First-principles data

* tetragonal MoSi₂ (I4/mmm), (001) cleavage through a layer of substitutional W on Mo sites, C11b-type structure, W coverage 2.44 nm⁻² (1 per 4 in-plane primitive cells), neutral supercell, cut across a 1.33 Å interplanar gap, both faces Si-terminated, W on the post-cleavage relaxed surface: r²SCAN electron work function (of the face with W) 4.59 eV
* 4H-SiC, pair made of interstitial F and Si-site Sc, minimum-energy configuration at every charge state: DD-r2SCAN (remark: not checked against measurements) defect relaxation volume for q = 0 19.7 Å³, biaxial strain coefficient of the formation energy, (001) plane, tensile strain positive, charge state q = 0 -435 meV/%, minimum ∂E_form/∂ε over orientations, uniaxial tension along [100] with lateral relaxation, charge state 0 -174 meV/%, strain derivative of the defect formation energy for uniaxial stress along [100] (tensile strain positive), charge state 0, maximum over defect orientations -172 meV/%
* H interstitial defect in a low-density amorphous InGaZnO₄ network (5.24 g cm⁻³), sample #3 (168 atoms), Fermi level at the CBM, relative to ½H₂: HSE06 (remark: a learned potential made the glass; the activation energy is too high, to judge by measurements) formation plus migration energy for long-range diffusion, from the lowest-energy site, charge state +1 -0.01 eV
* Ge, In–vacancy pair, total magnetization (μB): 0 for q = -1, 1 for q = -2: HSE06 (remark: it has rearranged away from the named sites; the spin is unsure; depends on the cell's size) (-2/-1) double acceptor level above the valence band 0.40 eV, (-2/-1) double acceptor level below the conduction band 0.40 eV
* In-Ga-Zn oxide (amorphous, 5:1:3 metal atomic ratio), O atom (of a hydroxyl; neighbours Zn at 2.15 Å (which has 4 O), In at 2.22 Å (6 O), Zn at 2.33 Å (5 O); H at 0.968 Å; 0.97 Å from the defect) at interstitial H (charge -1; as a hydroxyl; nearest metals Zn at 2.5 Å, Zn at 2.8 Å, In at 2.8 Å, In at 2.8 Å and Zn at 2.8 Å): LAK on r2SCAN geometries (remark: such values missed their lab check; a learned potential made the glass; it may ionize in a larger cell; metals trap two of the electrons, and in HSE06 such forms are almost never as stable as charge +1; includes a lasting rearrangement of the glass) ¹⁷O NMR quadrupolar coupling parameter C_Q -7.36 MHz, EFG asymmetry parameter η 0.03
* hydroxylated α-Al2O3(0001), with 15.3 bridging OH per nm², band of the Mo-Cl stretch of Cl bonded to Mo (3 modes per cell) at the reacting site after the step O-H* + MoCl5 → O-MoCl4* + HCl, 1.4 nm² cell: r2SCAN+rVV10 (remark: such values missed their lab check in r2SCAN+rVV10; the product may have lower forms; less sure, as it couples to atoms that were held) mean harmonic wavenumber weighted by IR intensity 359 cm^-1, harmonic wavenumber after deuteration (H → D) 352 cm^-1
* beta-Ga₂O₃, Ga-site vanadium, Ga site with O coordination number 4 and average bond distance 1.84 Å, supercell moment 0 μB for charge +2, 1 μB for charge +1, metastable atomic arrangement for charge +1: r²SCAN ΔQ (+2/+1) 1.99 amu^½ Å, max. atomic displacement, +2/+1 0.15 Å
* near-interfacial O atom occupying one C site in a stack of SiO₂ on the polar planes of 4H-SiC, in 4H-SiC, 0.5 Å from Si-face SiO₂/4H-SiC(0001) interface 1, site coordinated by 4 Si: HSE06 (remark: one site in one model) total spin magnetic moment (q = 0) 0.00 μ_B, O–Si bond length, the shortest bond of the O atom, in charge state 0 1.651 Å, IAO charge of the O atom, charge state 0 -0.88 e
* In-Ga-Zn oxide (amorphous, 1:4:1 metal atomic ratio), In atom (neighbours O at 2.07, 2.16, 2.18, 2.21 and 2.32 Å; H at 1.85 Å; nearest metal Ga at 3.02 Å; 1.85 Å from the defect) at interstitial H (charge -1; as H on metal; nearest metals In at 1.9 Å, Ga at 1.9 Å, Zn at 2.6 Å, Ga at 2.8 Å and Zn at 3.1 Å): r²SCAN (remark: such values missed their lab check, which had only other elements; a learned potential made the glass; usually not the lowest form at this charge; includes a lasting rearrangement of the glass) nuclear quadrupole interaction constant C_Q(¹¹⁵In) -147 MHz, EFG asymmetry parameter η 0.60
* additional rhodium atom in the amorphous Na₂Si₂O₅ matrix, q = +3 e, Fermi level in mid-gap, arithmetic mean over the global-minimum sites of the cells: PBEsol on r2SCAN geometries (remark: not checked against measurements; a learned potential made the glass) E_sol vs. bulk Rh 5.20 eV, solution energy relative to a free Rh atom -1.47 eV
* the aqueous cleavage of the B-O bond of BF2-OSi(OH)3 (a cluster model of borosilicate glass) by HF2⁻ with NH4⁺, 3 further explicit waters, etchant at 1 mol/L, its parts already together, associative path: r2SCAN-D4/SMD//B3LYP-D4 (remark: this method missed its lab check; no saddle was found, so a constrained structure stands in for it) ΔG‡(TS1) vs. separated reactants (B–F formation + H transfer, 25 °C) 2.7 kJ mol⁻¹, Gibbs free energy change from the isolated reactants to transition state 3 (boron–oxygen bond scission) at 25 °C 42.8 kJ mol⁻¹
* amorphous In-Zn oxide (In:Zn = 2:1), O atom (of a hydroxyl; neighbours Zn at 2.05 Å (which has 4 O), In at 2.21 Å (6 O), Zn at 2.30 Å (5 O); H at 0.996 Å; 1.0 Å from the defect) at interstitial H (charge +1; as a hydroxyl; nearest metals Zn at 2.4 Å, In at 2.7 Å, In at 2.7 Å, Zn at 2.8 Å and In at 2.9 Å), 1 eV broadening, energy scale calibrated to ZnO's measured peak: LAK with a full core hole on r2SCAN geometries (remark: not checked against measurements; a learned potential made the glass; includes a lasting rearrangement of the glass) peak absorption cross section at the oxygen K edge (1st peak out of 2) 1.13 Mb, σ_peak (O K-edge, 2nd of 2 peaks) 1.50 Mb
* uncoated wurtzite-phase ZnO (10-10), ordered monolayer of the phosphonic acid C11H25O3P (R-PO(OH)2 → RPO3H* + H*, R = undecyl, H* on a surface anion), grafting density 2.98 molecules/nm², 1 per simulation cell: r2SCAN+rVV10 on rev-vdW-DF2 geometries (remark: this kind of calculation missed its lab check; such changes were mostly too negative) work function shift ΔΦ on coating (vacuum-level step, excluding band bending) -0.50 eV
* α-SnO (P4/nmm), In on Sn's site next to Y on Sn's site, charge 0, atom: Y with 4 O at 2.21 to 2.22 Å, part of the defect: r2SCAN ΔSCF (remark: such values missed their lab check, which had only other elements) Y 3d initial-state CLS vs. Y_Sn (q = +1) -0.26 eV
* (111)-oriented CoSi₂ with a bare surface ending in the atomic planes Si, Co, Si, surface Co atom (bonded to 7 Si, and to W of the adsorbate; 0.4 Å below the adsorbate-free surface's top heavy atom) beside intact adsorbed WCl5, surface coverage 0.91 nm⁻²: PBEsol ΔSCF on r2SCAN+rVV10 geometries (remark: its lab check passed, but had no case like this; may be in another magnetic state; its calibration, in a metal, may not carry over; at best metastable, as a reacted form is lower) Co 2p3/2 core-level binding energy (CLBE, Fermi-level reference, aligned to one measured peak) 778.73 eV
* reaction MoO₂Cl₂ + CH₃C(O)OH → MoO₂(CH₃C(O)O)Cl + HCl in the gas phase: transition-state theory with Eckart tunneling on CCSD(T)//ωB97X-D3(BJ) (remark: the same calculation in ωB97M-V missed its lab check on rates; its basis overbinds saddles with such heavy atoms, so the barrier is probably too low) log₁₀ of the second-order rate constant (cm³ molecule⁻¹ s⁻¹) in the infinite-pressure limit at 100 °C -17.9, log₁₀ of the second-order rate constant (cm³ molecule⁻¹ s⁻¹) in the infinite-pressure limit at 200 °C -17.3, log₁₀ of the second-order rate constant (cm³ molecule⁻¹ s⁻¹) in the infinite-pressure limit at 300 °C -16.8, log₁₀ of the second-order rate constant (cm³ molecule⁻¹ s⁻¹) in the infinite-pressure limit at 400 °C -16.5